DFT results

* cubic TiN in Fm-3m, under a constant hydrostatic pressure of 8 GPa, in shear on (110) along [1-10], other stresses relaxed, stress and strain counted from the hydrostatic state: r2SCAN meta-GGA (remark: past the first instability in r2SCAN) shortest Ti-N distance (among the unstrained crystal's neighbours, at the highest stress) 1.97 Å, longest Ti-N distance (among the unstrained crystal's neighbours, at the highest stress) 2.40 Å
* gaseous Ti(NHtBu)(NMe2)3: PBE0-D3(BJ) shortest Ti-N distance (centre to ligand) 1.892 Å, longest Ti-N distance (centre to ligand) 1.915 Å, intrinsic atomic orbital charge on the central Ti 1.33 e, Bader charge on the central Ti 2.12 e